Simulation summary

HSE06 ΔSCF on r2SCAN+rVV10 geometries predicts that a surface Zr atom (bonded to 7 O, and to O of the adsorbate; 1.4 Å below the adsorbate-free surface's top heavy atom) beside reacted SiMe3(OMe) (split into C3H9Si (on O) and CH3O (on Zr)) on pristine (-111) facet of m-ZrO<sub>2</sub> (at a coverage of 0.75/nm²) (remark: its lab check passed, but had no case like this; its calibration, in a metal, may not carry over; other products may be lower; less sure for a transition metal in a compound) has a core-level Zr 3d5/2 binding energy (from the vacuum level of the adsorbate-free surface, calibrated to one measured line) of 186.45 eV.
RPBE ΔSCF on r2SCAN+rVV10 geometries gives a Cl atom (in Cl5Si2; bonded to Si, and to Cu of the surface; Cl-Si 2.17 Å, Cl-surface Cu 2.55 Å) of reacted Si2Cl6 (split into Cl5Si2 (on Cu) and Cl (on Cu)) on bare Cu(100) (coverage 0.99 per nm²) (remark: its lab check passed, but had no case like this; other products may be lower) a core-level Cl 2p3/2 binding energy (from the Fermi level, calibrated to one measured line) of 199.14 eV.
LAK on r2SCAN geometries predicts that a Zn atom (with a share of the trapped electrons; neighbours O at 1.93, 2.03 and 2.07 Å; nearest metal Ga at 2.48 Å; 1.55 Å from the defect) at an O vacancy holding one H (charge -1; as H on metal; the missing O was bonded to 2 Ga and 2 Zn; nearest metals Zn at 1.6 Å, Ga at 1.8 Å, Ga at 2.1 Å, Zn at 2.2 Å and Ga at 3.2 Å) in Ga-Zn-O in the amorphous phase (Ga:Zn at. ratio 5:1) (remark: such values missed their lab check; a learned potential made the glass; metals trap two of the electrons) has a quadrupole coupling C_Q of ⁶⁷Zn of -21.6 MHz and a field-gradient asymmetry η of 0.80.
ωB97X-V predicts that the gas-phase ligand-exchange TS for W(CH<sub>3</sub>)<sub>6</sub> + AlH<sub>3</sub> → WH(CH<sub>3</sub>)<sub>5</sub> + AlH<sub>2</sub>(CH<sub>3</sub>) (step 1 of 2 along the singlet reaction coordinate) has a magnitude of the imaginary frequency of 70 cm-1 and a total Hirshfeld charge on the first reactant's atoms of 0.11 e.
r²SCAN predicts that Sn diffusion along the Σ3(112)[1-10] symmetric tilt GB in bcc Mo (remark: this method missed its lab check) has a segregation energy from its most stable site in bulk Mo (negative if bound) of -0.26 eV.
r²SCAN predicts that an O atom (bonded to 2 In and 1 Ga; 2.44 Å from the defect) at an O vacancy holding one H (charge -1; as H on metal; the missing O was bonded to 4 In; nearest metals In at 2.1 Å, In at 2.1 Å, In at 2.5 Å, In at 2.6 Å and In at 2.8 Å) in amorphous In-Ga-Zn oxide (In:Ga:Zn = 3:1:1) (remark: not checked against measurements; a learned potential made the glass; it may ionize in a larger cell; metals trap two of the electrons, and in HSE06 such forms are almost never as stable as charge +1; without the cell's charged background, about 0.2 eV higher per unit of positive charge; with the core hole its sign may differ) has an initial-state O 1s binding-energy shift (relative to its element's mean in the defect-free film) of -0.22 eV and an initial-state O 1s binding-energy shift (relative to the same atom without the defect) of 0.05 eV.
r²SCAN predicts that Ga on Zr's site in amorphous Ru50Zr50 (mean over sites) (remark: this method missed its lab check; a learned potential made the glass; only 1 site gave a value; sites were chosen for an easy hop of the host's atom) has an activation energy of the vacancy hop relative to Zr's own (barrier difference less binding) of -0.12 eV.
PBEsol ΔSCF on r2SCAN+rVV10 geometries predicts that an O atom (in C12H28HfO4; bonded to C and Hf; one of 3 alike) of reacted Hf(OiPr)4 (split into C9H21HfO3 (on O) and C3H7O (on Si)) on amorphous SiO2 with 4.1 Si-CH3 per nm² (coverage 0.34 per nm²) (remark: not checked against measurements; one small patch, and a learned potential made the glass; other products may be lower) has a core-level O 1s binding-energy shift (relative to O bonded to C and Hf in gaseous Hf(OiPr)4) of -0.34 eV.
HSE06 predicts that a Sn-on-Sb substitution (SnSb) in GaAlSb<sub>2</sub> (P-4m2) (chemically ordered alloy) (remark: not checked against measurements) has a highest stable charge of 0.00 e and a lowest stable charge of -1 e.
r2SCAN ΔSCF on r2SCAN+rVV10 geometries gives a C atom (in C3H7O; bonded to H, O and 2 C) of reacted iPrOH (split into C3H7O (on Ti) and H (on Ti)) on clean Ti(0001) (at a coverage of 0.84/nm²) (remark: its lab check passed, but had no case like this; other products may be lower) a core-level C 1s binding energy (from the Fermi level, calibrated to one measured line) of 286.78 eV.
PBEsol on r2SCAN geometries gives the recoil ejection of Al(NH3) from the surface of AlN(0001) fully capped at the top Al atoms by NH<sub>2</sub> (three in four) and NH<sub>3</sub> (one in four) (COM kick to Al(NH<sub>3</sub>) along the outward normal, 3 Al-N bonds to slab, group's Al at depth 2.54 Å from topmost atom, A<sub>cell</sub> = 1.00 nm², T = 0 K) (remark: not checked against measurements) a frozen-atom removal energy (to take neutral Al(NH3) far away with every atom frozen) of 14.04 eV.
rev-vdW-DF2//r2SCAN+rVV10 gives the reaction O-H* + VCl4 → O-VCl3* + HCl (first ligand exchange) on hydroxylated monoclinic HfO2(-111), with 2.3 terminal OH and 2.3 bridging OH per nm² (1.31 nm² cell) (remark: r2SCAN+rVV10 missed its lab check on barriers; a higher saddle may lie on the way; a lower path may exist; no saddle was found; other bonds change too) an activation barrier (from the start of the path) of 1.75 eV.
r2SCAN on HSE06 geometries gives the C–Be complex (CN–BeB) in h-BN (at the measured lattice, charge +1, spin 1/2, about Cs symmetry, nucleus: B with 3 N at 1.44 to 1.46 Å, 1.46 Å from the atom with the most spin, mean of 2 alike, the lower in isotropic coupling's size of 2 such) a quadrupole coupling eQVzz/h of ¹¹B of 3.75 MHz and a net spin on the atom (in its Voronoi cell) of 0.002 electrons.
r²SCAN predicts that an O atom (bonded to 2 In, 1 Ga and 1 Zn; 3.78 Å from the defect) at an O vacancy (charge +2; the missing O was bonded to 2 In and 2 Zn; nearest metals Zn at 2.1 Å, In at 2.2 Å, In at 2.3 Å, Zn at 2.5 Å and Ga at 2.7 Å) in amorphous InGaZnO4 (cooled at 3 K/ps) (remark: not checked against measurements; a learned potential made the glass; includes a lasting rearrangement of the glass; without the cell's charged background, about 0.2 eV higher per unit of positive charge; with the core hole its sign may differ) has an initial-state O 1s binding-energy shift (relative to its element's mean in the defect-free film) of 0.39 eV and an initial-state O 1s binding-energy shift (relative to the same atom without the defect) of 0.22 eV.
r2SCAN molecular dynamics gives the recoil ejection of OH from the surface of rearranged form of hydroxylated hexagonal La2O3(0001), with OH (OH with 2 O-La bonds to the surface given 6.239 eV of translational energy straight out along the normal, its O starting 0.76 Å under the highest atom, single run in a 1.20 nm² cell at 0 K) a force pulling the OH back (at 6.49 fs) of 1.59 eV/Å, a force pulling the OH back (at 13.42 fs) of 1.73 eV/Å, a force pulling the OH back (at 19.66 fs) of 1.53 eV/Å, a force pulling the OH back (at 27.79 fs) of 1.22 eV/Å, a force pulling the OH back (at 36.62 fs) of 0.90 eV/Å and a force pulling the OH back (at 45.62 fs) of 0.70 eV/Å.
RPBE//r2SCAN+rVV10 gives the reaction Br(g) → Br(surface) on silicon (111) surface, initially bare with a (2×2) adatom and rest-atom structure, with 15.6 × 10¹⁴ Br atoms/cm² adsorbed (1.53 nm² slab cell) (remark: r2SCAN+rVV10 missed its lab check on metals; a rebuilt layer, which a real surface needn't reach) a mean reaction energy (from zero up to this coverage) of -2.20 eV.